Pb2TiSnO6 in Amm2, shear strain of +3.6% between the [010] and [001] directions by TPSS (remark: doubtful: the cells may differ in a second way, such as a distortion that only some of them made, so their differences needn't come from the stated change) => hole eff. mass (directional harmonic avg.) 0.781 m0
RuIr3Si8 in C2/m, fixed RuCo3Si8 cell by r²SCAN+rVV10 => electronic density of states near the Fermi level (within about 0.4 eV) 0.301 states/eV per atom
NaSb in P21/c, -1.5% uniaxial strain along [100] by PET-OMat-S (machine-learned potential) => elastic strain energy -0.081 meV per atom, longitudinal stress in uniaxial tension (+) or compression (−) -0.028 GPa
barium titanium oxide (BaTiO3) in Pm-3m, fixed BaTaO3 cell by DFT (r2SCAN) => VRH Poisson's ratio 0.204, v_L (polycrystal) 6.738 km/s, transverse elastic wave velocity in the polycrystal 4.110 km/s, Debye temperature Θ_D from the average sound velocity 564.3 K [experiment: unstrained BaTiO3 (P4mm): Poisson's ratio = 0.3 (ceramic, poled, 5.55 g/cm3), longitudinal speed of sound = 5.5 km/s, transverse speed of sound = 3.03 km/s (293 K, sample density 5.5 g/cm3)]
ordered Mg0.5Zn0.5O in P3m1, ε_biax = +3% in the (0001) plane by revPBE => conduction-band effective mass 0.24 m0
IrPd3Si4 in P4mm by SevenNet-l3i5 (machine-learned potential) (remark: without LO-TO splitting) => highest optical phonon frequency at Γ 384 1/cm
copper germanide (Cu3Ge) in Pm-3m by PET-OMat-S (machine-learned potential) => average volume per atom 12.8 Å^3/atom
TiNbCo4Al2 in P-4m2 by PET-OMat-S (machine-learned potential) => E_f -0.30 eV atom⁻¹
WHfSe2Te2 in P-6m2, uniaxial [11-20] strain of -2% by r²SCAN+D3(BJ) => average volume per atom 24.7 Å^3/atom
alpha-SnO in P4/nmm by DFT (LDA) => electronic density of states near the Fermi level (within about 0.2 eV) 0.051 states/eV per atom
1T-tin(IV) selenide, shear strain of +1.8% between the [1-100] and [0001] directions by rev-vdW-DF2 (remark: without LO-TO splitting) => highest optical phonon frequency at Γ 236 1/cm
NiCoCu2In2 in P-6m2 by DFT (PBE) => calculated VBM–CBM gap 0.00 eV
ZnSiS3 in Cc, uniaxial [001] strain of +1.5% by DFT (PBEsol) => calculated minimum vertical band gap 2.558 eV
ordered Ga0.75In0.25N in I4/mmm by DFT (PBEsol) => mass density 7.672 g/cm^3, average nearest-neighbor distance 2.107 Å, cell parameter a 4.374 Å, unit-cell edge length c 8.600 Å, average nearest-neighbor distance at the 6-coordinate Ga site 2.162 Å
GaSc3O6 in R3, +1% biaxial strain in the (0001) plane, other dimensions held by DFT (r2SCAN) => average nearest-neighbor distance 2.031 Å, minimum first-shell distance around Ga 1.976 Å, largest Ga–ligand distance in the first coordination shell 2.114 Å
Sn2GeSiO8 in C2, ε_biax = +0.75% in the (100) plane by DFT (PBEsol) (remark: doubtful) => hole eff. mass (directional harmonic avg.) 4.517 m0
LiSnVF6 in P312 by PBE+U => total magnetic moment per atom 0.22 Bohr magnetons per atom
ScYAl2O6 in R3 by DFT (PBEsol) => E_f -3.36 eV atom⁻¹
ordered Cd0.5Hg0.5Se in P4/mmm, Amm2 symmetry before relaxation by DFT (PBEsol) => average volume per atom 22.6 Å^3/atom
HfSi5N8 in I-4 by DFT (LDA) => calculated minimum vertical band gap 3.326 eV
Hf2ZrNbN4 in Pmm2 by DFT (PBE) => mass density 10.71 g/cm^3, average nearest-neighbor distance 2.234 Å, cell parameter a 3.193 Å, b-axis lattice constant 4.525 Å, unit-cell edge length c 6.410 Å, average nearest-neighbor distance at the 6-coordinate Nb site 2.283 Å
NaScI4, nanosheet by DFT (PBE) => calculated VBM–CBM gap 1.62 eV
MgZn5O6 in Cm by DFT (PBE) (remark: doubtful: it includes the strain energy of another functional's geometry) => E_f -1.61 eV atom⁻¹
caesium lead iodide (CsPbI3) in Pm-3m, fixed CsPbBr3 cell by CHGNet 0.3.0 (machine-learned potential) (remark: without LO-TO splitting) => highest optical phonon frequency at Γ 137 1/cm
Pd3TeO6 in R3 by DFT (PBEsol) (remark: without LO-TO splitting) => highest optical phonon frequency at Γ 444 1/cm
PdHfO3 in R-3, uniaxial [0001] strain of +2% by DFT (PBE) => cell parameter a 5.460 Å, unit-cell edge length c 15.08 Å, mass density 8.521 g/cm^3, average nearest-neighbor distance 2.086 Å, minimum first-shell distance around Hf 2.038 Å, largest Hf–ligand distance in the first coordination shell 2.192 Å
gamma-InSe in R3m, -3% uniaxial strain along [0001], other dimensions held by DFT (LDA) => elastic strain energy 4.480 meV per atom, longitudinal stress in uniaxial tension (+) or compression (−) -1.544 GPa
In2GaSb3 in Imm2, uniaxial [100] strain of +1.2% by PET-OMat-S (machine-learned potential) => elastic strain energy 0.756 meV per atom, longitudinal stress in uniaxial tension (+) or compression (−) 0.598 GPa
cubic CsGeI3 in Pm-3m by DFT (r2SCAN) => hole eff. mass (directional harmonic avg.) 0.051 m0
ordered Cd0.25Zn0.75O in P1 by DFT (PBEsol) => average volume per atom 12.9 Å^3/atom
ZrTa3Si4 in Pm, +3.6% shear strain between [001] and [010] by DFT (PBE) => calculated VBM–CBM gap 0.00 eV
Ta3AlC2 in P63/mmc by LDA (VWN) => calculated VBM–CBM gap 0.00 eV